Within ωB97X-D3(BJ), Ga(C2H5)3 + CH3C(O)OH → Ga(CH3C(O)O)(C2H5)2 + C2H6 (protonolysis, gas phase) is found to have a Ga-C distance (reacting bond in the first reactant) of 1.98 Å, a Ga-C Mayer bond order (reacting bond in the first reactant) of 1.01, a Hirshfeld charge on the Ga in the first reactant of 0.50 e, a H-O distance (reacting bond in the second reactant) of 0.97 Å and a H-O Mayer bond order (reacting bond in the second reactant) of 0.95.
Within ωB97X-D3(BJ), the gas-phase formation of GaH2(CH3) and BH2CH3 from GaH(CH3)2 and BH3 via ligand exchange is found to have a Ga-C distance (reacting bond in the first reactant) of 1.97 Å, a Ga-C Mayer bond order (reacting bond in the first reactant) of 1.03, a Hirshfeld charge on the Ga in the first reactant of 0.47 e, a B-H distance (reacting bond in the second reactant) of 1.20 Å, a B-H Mayer bond order (reacting bond in the second reactant) of 0.98 and a Hirshfeld charge on the B in the second reactant of 0.18 e.